Calculated properties

Cd2HgSTe2 (I-4m2) was studied in DFT-PBEsol, where its Hill-averaged shear modulus GH equals 14.43 GPa, its Young's modulus (Voigt–Reuss–Hill average) equals 39.28 GPa, its elastic modulus C11 equals 71.65 GPa, its elastic modulus C12 equals 30.53 GPa, its elastic modulus C13 equals 40.97 GPa and its elastic modulus C33 equals 55.79 GPa.

The (110) surface plane of MgPtCuIn (F-43m) (film thickness 4.5 Å) was studied in r2SCAN+SOC, where its average DOS within approximately ±0.2 eV of the Fermi level equals 0.490 states/eV per atom.